formula  symmetry  system  theory  result
Mg2SiO4  P-3m1  As substituting for Si, 1 in 6  r2SCAN  lattice parameter a 5.948 Å; c-axis lattice parameter 4.846 Å; ⟨dNN⟩ (dopant site, 4-fold coordination) 1.843 Å; relative variation of the volume per atom 1.751 %
AlAsIn₃N₃  P3m1  -  r2SCAN-L  density of states within about 0.4 eV of the Fermi energy 0.068 states/eV per atom
ScSbSeTe2  C2/m  neutral Te-on-Se antisite (next to 6 Sb), 30-atom cell  r2SCAN+D3(BJ)  average outward relaxation of the first-neighbor shell around the defect 0.083 Å; maximum atomic displacement in the host lattice 0.088 Å
Al₅Fe₃  P4/mmm  (110)-oriented surface, 6.2 Å film  PBEsol  calculated bandgap energy 0.00 eV
beta-MoGe2  I4/mmm  W substituting for Ge, 1 in 18  r2SCAN  density of states within about 0.4 eV of the Fermi energy 0.334 states/eV per atom
IrMo  -  thin (110)-oriented layer, about 10 Å thick ({100} on the underlying cubic axes), with Cu for the outermost Ir  r2SCAN  calculated bandgap energy 0.00 eV
Ag₃Pt  R3̄m  (112̄0)-oriented surface, 4.2 Å film  r2SCAN  mean nearest-neighbour (NN) spacing 2.764 Å; film thickness (nucleus to nucleus) 2.838 Å; min. internuclear distance 2.535 Å
CaI₄Tl₂  C2/m  -  PBEsol  lowest optical phonon frequency at Γ (imaginary shown as negative) 23.31 cm^-1